Calculated properties

At the DFT-PBEsol level, ordered Zr$_{0.25}$Ti$_{0.75}$N (Pm-3m, No. 221) shows a volume of 10 Å³/atom.